{"compound": "AgK2Se4V", "space_group": "Fddd", "method": "r2SCAN+rVV10", "E_form [eV/atom]": -0.99}